Calculated properties

r²SCAN run on 3C-silicon carbide [F4̄3m, no. 216], migration of the Ta interstitial, path: the lowest for long-range travel, charge +4 (remark: not checked against measurements) finished: migration barrier at a hydrostatic volumetric strain of -1.5% = 2.385 eV, migration barrier at a hydrostatic volumetric strain of +1.5% = 2.314 eV, minimum hopping barrier among orientations at ε_biaxial = -2% in the (001) plane = 2.280 eV, minimum hopping barrier among orientations at ε_biaxial = +2% in the (001) plane = 2.134 eV, diffusion barrier for the most favourable orientation under uniaxial [110] loading, strain -1% = 2.303 eV, diffusion barrier for the most favourable orientation under uniaxial [110] loading, strain +1% = 2.281 eV
r²SCAN run on BN (boron nitride) [F4̄3m, no. 216], B-vacancy-assisted migration of B-site Ca, path: the lowest for long-range travel, charge -4 (remark: not checked against measurements) finished: migration barrier at a hydrostatic volumetric strain of -1.5% = 4.035 eV, migration barrier at a hydrostatic volumetric strain of +1.5% = 4.016 eV, minimum hopping barrier among orientations at ε_biaxial = -2% in the (001) plane = 4.022 eV, minimum hopping barrier among orientations at ε_biaxial = +2% in the (001) plane = 3.896 eV, diffusion barrier for the most favourable orientation under uniaxial [110] loading, strain -1% = 4.064 eV, diffusion barrier for the most favourable orientation under uniaxial [110] loading, strain +1% = 3.854 eV
r²SCAN run on zinc blende aluminum arsenide, migration of the Ru interstitial, path: the lowest for long-range travel, charge 0 (remark: not checked against measurements) finished: migration barrier at a hydrostatic volumetric strain of -1.5% = 1.533 eV, migration barrier at a hydrostatic volumetric strain of +1.5% = 1.413 eV, minimum hopping barrier among orientations at ε_biaxial = -2% in the (001) plane = 1.508 eV, minimum hopping barrier among orientations at ε_biaxial = +2% in the (001) plane = 1.334 eV, diffusion barrier for the most favourable orientation under uniaxial [110] loading, strain -1% = 1.474 eV, diffusion barrier for the most favourable orientation under uniaxial [110] loading, strain +1% = 1.440 eV
r²SCAN run on cubic yttria, migration of the Pd interstitial, path: the lowest for long-range travel, charge +2 (remark: a change of spin could lower the barrier; the supercell may bias an open shell's anisotropy; not checked against measurements) finished: migration barrier at a hydrostatic volumetric strain of -1.5% = 1.946 eV, migration barrier at a hydrostatic volumetric strain of +1.5% = 1.840 eV, minimum hopping barrier among orientations at ε_biaxial = -2% in the (001) plane = 1.836 eV, minimum hopping barrier among orientations at ε_biaxial = +2% in the (001) plane = 1.698 eV, diffusion barrier for the most favourable orientation under uniaxial [110] loading, strain -1% = 1.841 eV, diffusion barrier for the most favourable orientation under uniaxial [110] loading, strain +1% = 1.822 eV
r²SCAN run on CaF2 [Fm-3m], Zn migration by the vacancy mechanism, path: the lowest for long-range travel, on Ca's site, paired with a vacancy of Ca, charge -2 (remark: a rival form or path lies close; not checked against measurements) finished: migration barrier at a hydrostatic volumetric strain of -1.5% = 1.873 eV, migration barrier at a hydrostatic volumetric strain of +1.5% = 1.662 eV, minimum hopping barrier among orientations at ε_biaxial = +2% in the (001) plane = 1.477 eV, diffusion barrier for the most favourable orientation under uniaxial [110] loading, strain -1% = 1.727 eV, diffusion barrier for the most favourable orientation under uniaxial [110] loading, strain +1% = 1.715 eV
r²SCAN run on anatase titanium dioxide [I4₁/amd, no. 141], migration of the Cr interstitial, path: the lowest for long-range travel, charge +3 (remark: a rival form or path lies close; the supercell may bias an open shell's anisotropy; not checked against measurements) finished: migration barrier at a hydrostatic volumetric strain of -1.5% = 1.102 eV, migration barrier at a hydrostatic volumetric strain of +1.5% = 1.128 eV, diffusion barrier at -2% equibiaxial strain in the (001) plane = 0.974 eV, diffusion barrier at +2% equibiaxial strain in the (001) plane = 1.249 eV, diffusion barrier for the most favourable orientation under uniaxial [100] loading, strain -1% = 1.014 eV, diffusion barrier for the most favourable orientation under uniaxial [100] loading, strain +1% = 1.071 eV
r²SCAN run on cubic zinc sulphide, migration of the Pd interstitial, path: the lowest for long-range travel, charge 0 (remark: not checked against measurements) finished: migration barrier at a hydrostatic volumetric strain of -1.5% = 0.416 eV, migration barrier at a hydrostatic volumetric strain of +1.5% = 0.349 eV, minimum hopping barrier among orientations at ε_biaxial = -2% in the (001) plane = 0.401 eV, minimum hopping barrier among orientations at ε_biaxial = +2% in the (001) plane = 0.314 eV, diffusion barrier for the most favourable orientation under uniaxial [110] loading, strain -1% = 0.377 eV, diffusion barrier for the most favourable orientation under uniaxial [110] loading, strain +1% = 0.360 eV
r²SCAN run on theta-Al2O3 [C2/m], Be migration by the vacancy mechanism, path: the lowest for long-range travel along one line, on Al's site, paired with a vacancy of Al, charge -4 (remark: the pair may not be bound; a rival form or path lies close; not checked against measurements) finished: migration barrier at a hydrostatic volumetric strain of -1.5% = 2.266 eV, migration barrier at a hydrostatic volumetric strain of +1.5% = 2.071 eV, diffusion barrier at +2% equibiaxial strain in the (001) plane = 1.603 eV, migration energy at -1% strain under uniaxial stress along [100] = 2.111 eV, migration energy at +1% strain under uniaxial stress along [100] = 2.209 eV
r²SCAN run on wurtzite beryllium oxide [P6₃mc, no. 186], migration of the Ca interstitial, path: the lowest for long-range travel within one plane, charge +2 (remark: depends on the cell's size; a rival form or path lies close; not checked against measurements) finished: migration barrier at a hydrostatic volumetric strain of -1.5% = 1.931 eV, migration barrier at a hydrostatic volumetric strain of +1.5% = 1.933 eV, diffusion barrier at -2% equibiaxial strain in the (001) plane = 1.471 eV, diffusion barrier for the most favourable orientation under uniaxial [100] loading, strain -1% = 1.861 eV, diffusion barrier for the most favourable orientation under uniaxial [100] loading, strain +1% = 2.014 eV